- LuBi2O4At in P4/mmm, Pb substituting for Bi, 1 in 8: hybrid DFT (HSE06) (remark: doubtful: it includes the strain energy of another functional's geometry) substitution energy 0.8 eV
- AlGaInP3 in #6, Pb replacing Ga (site 1 of 2), 1 in 4: MACE-MPA-0 (machine-learned potential) substitution energy 1.7 eV
- Te4O9 in #148, I replacing Te (6-fold site), 1 in 8: r2SCAN+D3(BJ) substitution energy 3.7 eV
- TiRb2F5 in #123, O replacing F (2-fold site), 1 in 20: DFT (r2SCAN) substitution energy -0.3 eV